Computed values

With r²SCAN+U, we obtain for Li2Fe2(SO4)2F3 (space group #146) (remark: the magnetic order is undecided) a magnetic moment of 0.06 μB/atom.
Calculations on CrCoB (space group #62) (no spin) with r2SCAN yield a bulk modulus of 318 GPa.
With r2SCAN, we obtain for MoFeAl4 (space group #22) a largest atomic moment of 2.33 μB, a magnetisation of 0.27 T, a size of the spin polarisation at Fermi level of 90 % and a lead of parallel spins over the best other order of 123 meV per magnetic atom.
With r2SCAN, we obtain for Sr2PtGeO6 (space group I4/m) a magnetic moment of 0.00 μB/atom.
Calculations on Sc3Pd2Au7 (space group P4/mmm) (no spin) with r2SCAN yield a volume of 17.6 Å³/atom.
With r²SCAN+rVV10, we obtain for CsK2BP2 (space group #139) a magnetic moment of 0.00 μB/atom.
Calculations on HfIr3 (space group Pm-3m) with PBE yield a formation energy of -0.77 eV/atom.
With r2SCAN, we obtain for RbNaCu6S4 (space group P-1) an electronic permittivity by r2SCAN of 7.26.
Calculations on K2P3 (space group #69) with DD-r²SCANH yield a computed band gap of 1.92 eV.
Calculations on CaCo2 (space group #194) with r2SCAN yield a formation energy of 0.19 eV/atom.
With DD-r²SCANH with spin-orbit coupling, we obtain for CsSn2Cl5 (space group I4/mcm) an excess of the least direct gap over the band gap by DD-r2SCANH of 0.06 eV.
Calculations on K2Mn3FeSb4 (space group #67) with r2SCAN yield a volume of 27.5 Å³/atom.